Computed values

| compound | space group | case | functional | surface formation energy [J m-2] |
|---|---|---|---|---|
| HfTi₂(110) slab | C2/m | film 8.8 angstroms in thickness | PBE | 1.81 |
| CoNiSi₄(101) slab | P4/mmm | film 12.3 angstroms in thickness | PBEsol | 1.56 |